compound; space group; case; theory; electron affinity (EA) [eV]
AgBiFe₂O₆(O₂); P1; (111) face, top layer a half layer of O, then O, from the bulk band edges; r2SCAN; 5.80